{"formula": "BiCaPO6", "sg": "P312", "xc": "DFT-HSE06", "m_e* [m0]": 0.51}
{"formula": "C4H7I2NTe2", "sg": "Cc", "case": "+2.4% uniaxial deformation along [001]", "xc": "DFT-PBEsol", "remark": "doubtful", "m_e* [m0]": 1.95}
{"formula": "Fr2AsOF5", "sg": "I4mm", "case": "-2.4% uniaxial deformation along [110]", "xc": "DFT-r2SCAN", "m_e* [m0]": 0.66}
{"formula": "bismuth telluride (Bi2Te3)", "sg": "P-3m1", "xc": "GLLB-SC", "m_e* [m0]": 0.14, "experimental value": "Bi2Te3 (tetradymite, R-3m): electron mass = 0.58 m_e (density-of-states)"}